DFT results

## Sc2MoO6 in P42/mnm, Cr on Sc's site
derived from HSE06, and from the study of a defect (r²SCAN, against HSE06's band edges) results
separation of the Cr acceptor level E$_A$ from the nearer of E$_V$ and E$_C$: 0.51 eV